The band of the Si-O stretch of OH bonded to Si (mixed with the motion of the slab's own bonds; the higher in wavenumber of 2 such; 2 modes per cell) at the reacting site after the step O-H* + SiMe2(NMe2)2 → O-SiMe(NMe2)2* + CH4 on (101)-oriented alpha-cristobalite SiO2 with 4.9 Q3 Si-OH surface sites per nm² (supercell cross-section 1.6 nm²) was studied in r²SCAN+rVV10 (remark: not checked against measurements; the product may have lower forms), where its infrared intensity per cell for polarization perpendicular to the surface equals 92 km/mol.